Computed values

| Crystal | Symmetry | Method | Result |
|---|---|---|---|
| BiAgPd2 | Fm-3m | DFT-PBEsol | near-Fermi-level density of states (DOS, window half-width ≈ 0.2 eV) 0.374 states/eV per atom; Fermi velocity averaged over the Fermi surface 7.565 10⁵ m/s; shear modulus (VRH average) 24.75 GPa; aggregate Young's modulus Y (VRH) 69.91 GPa; single-crystal elastic constant C11 142.7 GPa; single-crystal elastic constant C12 128.2 GPa |
| Pb2HgSn2Te5 | P4mm | LDA+SOC | near-Fermi-level density of states (DOS, window half-width ≈ 0.2 eV) 0.353 states/eV per atom |